Calculated properties

Compound & Symmetry & Case & Method & Remark & Result \\
\hline
Ge & Fd-3m & As_Ge at the (111) intrinsic stacking fault, charge +1, relative to its site in the bulk & PBEsol on rescaled r²SCAN geometries (VASP) & not checked against measurements & E_site at d = 0.4 Å from the fault center (hexagonal layer) -0.032 eV; E_site at d = 2.9 Å from the fault center (hexagonal layer) -0.017 eV \\
gaseous SiF3(O2CH) & - & name: trifluoro(formato)silane & binary-encounter-Bethe (BEB) theory on Hartree-Fock orbitals with an ωB97M-V threshold & not checked against measurements & electron-impact ionisation rate coefficient for Maxwellian electrons at kT = 2 eV 3e-17 m³/s; electron-impact ionisation rate coefficient for Maxwellian electrons at kT = 3 eV 3.9e-16 m³/s; electron-impact ionisation rate coefficient for Maxwellian electrons at kT = 5 eV 4.1e-15 m³/s; electron-impact ionisation rate coefficient for Maxwellian electrons at kT = 10 eV 3.4e-14 m³/s \\
H-transfer step from adsorbed CH3C(C)CHC(CH3)CH2O to the Ru(10-11) surface, CH3C(C)CHC(CH3)CH2O* → CH3C(C)CHC(CH3)CHO* + H* & - & - & optB88-vdW//rev-vdW-DF2 & not checked against measurements & reaction energy relative to isolated adsorbed species, without coadsorbate interactions -0.67 eV \\
Ti–O bond cleavage in Ti(OH)3-OTi(OH)3 (TiO2 cluster model) by HF2⁻ and NH4⁺ in aqueous solution & - & 3 further explicit waters, etchant at 1 mol/L, its parts already together, a path on which the metal first binds the new group & PBE0-D3(BJ)/SMD//B3LYP-D4 & this method missed its lab check; the metal has fewer neighbors than in many solids, so may react far more easily than its film; the metal may hold too few waters; ωB97M-V's barriers on metals are below measured ones; forms with a further bridge, which can be much lower, were left out & ΔG‡ at 25 °C (maximum rise in G from the reactants or any prior minimum) 54.8 kJ/mol; log10 of the pseudo-first-order Eyring rate constant per bond in s⁻¹ at 25 °C and 1 mol/L preassociated etchant 3.2 \\
adsorbed CoCl2 on Co/Si-terminated CoSi(100) & - & - & rev-vdW-DF2 & - & closest Co(ads)–Si(surf) contact 2.18 angstrom; shortest bond between an Co atom of the adsorbate and an Co atom of the surface 2.48 angstrom; closest Cl(ads)–Co(surf) contact 2.25 angstrom; max. Co-Cl bond length (adsorbate) 2.23 angstrom \\
bare (110) face of NiAl & - & Cl atom (bonded to Al, and to Al of the surface; one of 2 alike) of intact adsorbed AlCl3, coverage 1.08 per nm² & PBEsol ΔSCF on r²SCAN+rVV10 geometries & its lab check passed, but had no case like this & Cl 2p3/2 core-level binding energy relative to E_F (calibrated against one experimental peak) 198.94 eV \\
removal of one neutral chlorine atom from gaseous ZrF2Cl2⁻ to leave ZrF2Cl⁻ & - & - & ωB97M-V//ωB97X-D3(BJ) & not checked against measurements & dissociation energy at 0 K 5.04 eV \\
N on O's site in amorphous InGaZnO4 (cooled at 270 K/ps) & - & at an O site originally bonded to Ga at 1.82 Å, In at 2.14 Å, In at 2.32 Å & hybrid DFT (HSE06) & a learned potential made the glass; not checked against measurements, and a related check on crystals missed; one site in one model & (+1/−1) CTL above the VBM 1.86 eV \\
L11 AgSbTe2 & - & r2SCAN structure & r²SCAN + Boltzmann transport with a constant mean free path & this method missed its lab check; without dispersion, so weakly bound layers or chains may lie too far apart; the lattice has imaginary phonons at 295 K in one or more functionals; the mean Hall coefficient's sign depends on the scattering that is assumed; the bands' parts of the mean Hall coefficient nearly cancel, so unequal scattering could change even its sign & weak-field ordinary Hall coefficient at 295 K with the magnetic field along the a axis 15.1 ×10⁻¹⁰ m³/C; ordinary Hall resistivity per unit field ρ_H/B at 295 K for weak B along c (negative for electron-like conduction) 17.2 ×10⁻¹⁰ m³/C; direction-averaged ordinary low-field Hall coefficient R_H at 295 K (negative for electrons) 15.8 ×10⁻¹⁰ m³/C \\
amorphous HfO2 with 6.7 OH/nm² & - & reaction [C4H9O3P]H* + Hf(NMe2)4 → [C4H9O3P]Hf(NMe2)3* + HNMe2 (Hf(NMe2)4 = tetrakis(dimethylamido)hafnium) at a full inhibitor layer of butylphosphonic acid (bound by BuPO3H2 + OH* → PC4H10O3* + H2O; 3.3 per nm²), less one molecule per cell,, 1.19 nm² cell & HSE06-D3(BJ)//r²SCAN+rVV10 & not checked against measurements; one patch of a glass that a learned potential made & reaction energy from the separated reactants to the adsorbed products -2.00 eV; overall reaction energy, separated reactants to separated products -1.13 eV \\
CaPd2P2 & I4/mmm & r2SCAN structure & r²SCAN with spin–orbit coupling & - & ρ₀λ product along a (constant mean free path approximation) 16.3 ×10⁻¹⁶ Ω m²; (ρ₀λ)_c, constant mean free path 9.69 ×10⁻¹⁶ Ω m²; ρλ product (constant mean free path, from the direction-averaged conductivity) 13.3 ×10⁻¹⁶ Ω m² \\
hydroxylated α-Al2O3(0001) with 15.3 bridging OH/nm² & - & reaction O-H* + AlH3(NEtMe2) → O-AlH2(NEtMe2)* + H2 (first ligand exchange), 1.37 nm² cell & RPBE//r²SCAN+rVV10 & not checked against measurements & reactant adsorption energy (negative if bound) -0.20 eV; reaction energy ΔE, separated reactants → separated products -0.19 eV; reaction energy from separated reactants to separated products, best site found -0.57 eV; reaction energy to the adsorbed product state, referenced to the separated reactants, before desorption -0.15 eV; energy needed to release the adsorbed product into the gas phase -0.04 eV \\
gaseous Ir(OH) & - & name: hydroxoiridium & CCSD(T)//ωB97X-D3(BJ) & not checked against measurements; a ground state's spin is unsure & adiabatic electron affinity 1.38 eV \\
reaction Mo((CH3)3CN)2Cl2(g) + 2 HCHO(g) → Mo(s) + 3/2 CH3C(CH2)CH3(g) + 2 HCN(g) + 2 CO(g) + 3 H2(g) + 2 HCl(g) & - & - & CCSD(T) with measured sublimation enthalpies & - & enthalpy of reaction at 298 K 4.21 eV \\
SiH3Cl* → SiH2Cl* + H* on Si-terminated HfSi(210) (b < c < a) & - & - & r²SCAN+rVV10//rev-vdW-DF2 & the same calculation in rev-vdW-DF2 missed its lab check; it probably has a faster way to split & activation barrier relative to the adsorbed reactant 0.31 eV; saddle-point energy with respect to the gaseous reactant -1.35 eV \\
clean W(110) surface & - & surface W atom (bonded to 10 W, and to 3 O of the adsorbate; 0.1 Å below the adsorbate-free surface's top heavy atom) beside intact adsorbed RuO4, coverage 0.88 per nm² & r²SCAN ΔSCF on r²SCAN+rVV10 geometries & its lab check passed, but had no case like this; partly dissociated, with a bond stretched by over 18%; at best metastable, as a reacted form is lower & W 4f7/2 core-level binding energy relative to E_F (calibrated against one experimental peak) 31.67 eV; ΔE_B(W 4f7/2) relative to the substrate line 0.28 eV; initial-state part of BE(W 4f7/2) − BE(substrate W 4f7/2) 0.37 eV; relaxation contribution to the W 4f7/2 chemical shift with respect to the substrate peak -0.09 eV \\
Hf(NEtMe)4 adsorbed on bare InP(110) & - & coverage 0.68 per nm², intact & r²SCAN+rVV10 & - & shortest bond length between an Hf atom of the adsorbate and an P atom of the surface 2.79 angstrom; shortest bond length between an N atom of the adsorbate and an In atom of the surface 2.31 angstrom; largest Δr(Hf–N) upon adsorption 0.247 angstrom; largest Δr(C–N) upon adsorption 0.028 angstrom; largest Δr(C–H) upon adsorption -0.012 angstrom \\
IrAl & Pm-3m & - & RPBE on rescaled r²SCAN geometries & - & bulk density of states at the Fermi energy 0.210 states/(eV atom) \\
wurtzite-type Al0.67Sc0.33N substituted with magnesium on 18.8% of the cation sites and compensating nitrogen vacancies on 6.25% of the nitrogen sites & - & stress-free, one quasi-random Al23Sc16Mg9N45 cell & r²SCAN+rVV10 & this method missed its lab check & kt² 36.0 % \\
ZrMoP & P-62m & r2SCAN structure & DFT (r2SCAN) & - & v_F (Fermi-surface average) 3.27 ×10⁵ m/s \\
Rh(cyclo[CH2CHCHCHCHCH])/Rh(111) & - & - & r²SCAN+rVV10//rev-vdW-DF2 & the same calculation in rev-vdW-DF2 missed its lab check; the slab's lower magnetic state isn't used & formation energy, ΔE_form, using solid Rh, CH4 gas and H2 gas as references 6.16 eV \\
InAl7N8 & Cm & Ar in an interstitial position, an ordered alloy & r²SCAN with HSE06 band edges & the carriers may be the host's own; a lower state may be missing & zero-phonon line (ZPL) for electron capture at q = +1 2.30 eV; structural relaxation energy after a defect of charge +1 captures an electron 0.78 eV; ⟨ħω⟩ (e⁻ capture, initial q = +1) 79 meV; classical NMP barrier (e⁻ capture, initial charge state +1) 0.74 eV; luminescence band width at 300 K for capture of an electron by the defect with charge +1 0.61 eV \\
OH⁻-mediated Si–O bond scission in the SiO2 model cluster Si(OH)2F-OSi(OH)3 in water & - & 1 further explicit water, etchant at 1 mol/L, associative path & LC-ωPBE-D3(BJ)/SMD//B3LYP-D4 & this method missed its lab check; the change with temperature is unreliable; with so few waters the separated reactants lie too high, so the etchant seems too reactive & base-10 logarithm of the per-bond Eyring rate in s⁻¹ at 80 °C and an etchant concentration of 1 mol L⁻¹ 6.7 \\
3C-SiC (F-43m) with As on 1.56% of the Si sites (7.6×10²⁰ cm⁻³) & - & periodic array of neutral dopants, at the undoped r2SCAN lattice, no spin-orbit coupling & TASK on r²SCAN geometries & not checked against measurements & Fermi-surface band velocity as a fraction of the undoped band's, corrected for folding by the dopant superlattice 0.99; spectral weight of the unfolded band at the Fermi surface 99 %; site-projected band weight on As (Fermi surface) 2.5 %; band weight on replaced host atom (undoped, at FS) 1.1 % \\